First-principles data

Formula; Space group; Case; Method; Result
tetragonal AlCo2Ir; P4/mmm, No. 123; -; DFT-PBE; "density of states within about 0.2 eV of the Fermi level 0.934 states/eV per atom; mean Fermi velocity 2.821 10⁵ m/s; spin polarisation near the Fermi level 1.71 %; shear modulus (Hill average) 89.86 GPa; Young's modulus (Hill average) 234.4 GPa; elastic constant C11 293.0 GPa"
Ti4CN3; C2/m; -1% biaxial strain in the (010) plane; DFT-PBE; "density of states within about 0.2 eV of the Fermi level 0.374 states/eV per atom; energy relative to the unstrained cell 3.693 meV/atom; mean in-plane stress, positive in tension -6.074 GPa"